Calculated properties

LDA gives tetragonal Fe₄P₂Sc (space group #136) (remark: doubtful: it includes the strain energy of another functional's geometry) an E_f of -0.92 eV per atom.

LDA predicts that tetragonal Mg₂STe (space group #122) (remark: doubtful: it includes the strain energy of another functional's geometry) has an E_f of -1.15 eV per atom.

r2SCAN predicts that rhombohedral CTiV (space group #160) has an E_f of -0.62 eV per atom.

r2SCAN predicts that Pb4Hf3TiO12 (space group Pm) has an E_f of -2.71 eV per atom.

SG4 gives Sn3Ge3Se4Te2 (space group Cm) (remark: doubtful: it includes the strain energy of another functional's geometry) an E_f of -0.29 eV per atom.

SOGGA predicts that monoclinic Ca₃Si₄Zn₂ (space group #12) (remark: doubtful: it includes the strain energy of another functional's geometry) has an E_f of -0.47 eV per atom.

PBEsol gives monoclinic MgO₄Os (space group #13) an E_f of -1.63 eV per atom.

HSE06 gives cubic Ag₂CaIn (space group #225) (remark: doubtful: it includes the strain energy of another functional's geometry) an E_f of -0.30 eV per atom.

PET-OMAD-S+D3(BJ) (machine-learned potential) gives orthorhombic Hg₂SeTe (space group #31) an E_f of -0.08 eV per atom.

PBEsol gives La5Lu3Si8O28 (space group P1) an E_f of -3.22 eV per atom.

PBEsol predicts that orthorhombic CoRh₂S₂Se₂ (space group #74) has an E_f of -0.46 eV per atom.

rVV10 gives a sheet of ZrPtSSe3 (space group Pm) (1 layer) an E_f of -0.72 eV per atom.

TM gives monoclinic AlAs₆Ga₂In₃ (space group #5) (remark: doubtful: it includes the strain energy of another functional's geometry) an E_f of -0.24 eV per atom.

MACE-MPA-0 (machine-learned potential) gives monoclinic NOSc₂ (space group #15) an E_f of -2.63 eV per atom.

LDA gives cubic GeInNi (space group #216) (remark: doubtful: it includes the strain energy of another functional's geometry) an E_f of -0.12 eV per atom.

PET-OMat-S (machine-learned potential) gives hexagonal GeS (germanium(II) sulfide) (space group #186) (remark: doubtful: it includes the strain energy of another functional's geometry) an E_f of -0.21 eV per atom. When GeS (Pnma) is measured, the formation enthalpy is -17 kcal/mol (298 K).

PET-OMat-S (machine-learned potential) gives trigonal Al₂C₃N₃Ti₈ (space group #156) an E_f of -1.17 eV per atom.

PBEsol gives CaAuIn (space group Pnma) an E_f of -0.70 eV per atom.

LDA predicts that rhombohedral Ag₃Au₂ (space group #166) (remark: doubtful: it includes the strain energy of another functional's geometry) has an E_f of -0.01 eV per atom.

r²SCAN+SOC gives BaMgAg2In (space group I-4m2) (remark: doubtful: it includes the strain energy of another functional's geometry) an E_f of -0.30 eV per atom.

r2SCAN gives tetragonal AgErTe₂ (space group #113) an E_f of -1.15 eV per atom.

SCAN+rVV10 gives a nanosheet of monoclinic MoS₄V (space group #8) (1L) an E_f of -0.95 eV per atom.

PBEsol predicts that orthorhombic CaPb₂ (space group #62) has an E_f of -0.37 eV per atom.

LDA predicts that Rb2RuCl4Br2 (space group I4/mmm) (remark: doubtful: it includes the strain energy of another functional's geometry) has an E_f of -1.47 eV per atom.